Simulation summary

Calculations on the (010) surface plane of In3P2As in Imm2, #44 (6.3 Å thick film) with DFT (PBEsol) yield a surface energy of 0.72 J/m².